Within optB88-vdW//rev-vdW-DF2, dissociation of adsorbed CH3CH(CH2)CH3 into adsorbed CH3CH(CH)CH3 and an adsorbed H atom on Al-terminated γ-TiAl(110) (remark: the same calculation in rev-vdW-DF2 missed its lab check) is found to have an E_a from the adsorbed reactant of 0.92 eV.